ScSi2NbO8 [I-4m2]
functional: r2SCAN meta-GGA
atomic volume: 10.4 Å3/atom

cubic TiW [Pm-3m, cubic]
functional: DFT (PBE)
remark: doubtful: it includes the strain energy of another functional's geometry
formation energy per atom: 0.09 eV/atom

trigonal MoNb5CN5 [P3m1, trigonal], under an applied pressure of 8 GPa
functional: PET-OMat-S (machine-learned potential)
atomic volume: 10.8 Å3/atom

tetragonal Cs2PbSnBr6 [P4/mmm, tetragonal], +3.6% [100] uniaxial strain
functional: CHGNet 0.3.0 (machine-learned potential)
strain energy Es: 2.536 meV atom⁻¹
σ (uniaxial, tension positive): 0.475 GPa

tetragonal BaSrTi2O6 [I4mm, tetragonal]
functional: SevenNet-0 (machine-learned potential)
remark: doubtful: the cell's symmetry or starting geometry may have kept it from a lower structure
atomic volume: 13.0 Å3/atom

BiPO4 [Cmcm], +1.5% biaxial strain in the (010) plane
functional: DFT (PBEsol)
longest Bi–X distance (X = first-shell neighbor): 2.667 Å
(010) out-of-plane strain: -0.707 %

CdCl2-type CoCl2
functional: LDA (VWN)
largest local spin magnetic moment μ_spin: 2.483 μ_B
experiment: ordered moment 3.1 μB (rhombohedral, for Co, neutron diffraction)

SrZn2As2 [P-3m1]
functional: PET-OMAD-S (machine-learned potential)
formation energy per atom: -0.66 eV/atom

monoclinic ordered Sn0.25Ge0.375Si0.375 [Cm, monoclinic], -0.5% [100] uniaxial strain
functional: GFN1-xTB (tight binding)
strain energy Es: 0.180 meV atom⁻¹
σ (uniaxial, tension positive): -0.504 GPa

VSeTe, sheet, on the lattice of MoSeTe
functional: DFT (PBE)
magnetic moment per atom: 0.33 Bohr magnetons per atom

cubic AuAg [Pm-3m, cubic]
functional: DFT (PBE)
remark: doubtful
avg. Fermi velocity vF: 11.35 10⁵ m/s

cubic Zr3VN4 [Pm-3m, cubic], under biaxial strain of -0.5% in the (001) plane
functional: DFT (PBE)
atomic volume: 11.5 Å3/atom